{"compound": "tetragonal BaTeS₂", "space_group": "P-42₁m", "method": "DFT (PBEsol)", "remark": "doubtful: the cell and its end members may not have kept one structure", "energy of mixing from BaTe3 and BaS3 in the P-421m structure [meV/atom]": -59.77}
{"compound": "Ba2TeS5", "space_group": "Cmm2", "method": "DFT (PBE)", "remark": "doubtful: the cell and its end members may not have kept one structure", "energy of mixing from BaTe3 and BaS3 in the P-421m structure [meV/atom]": -2.555}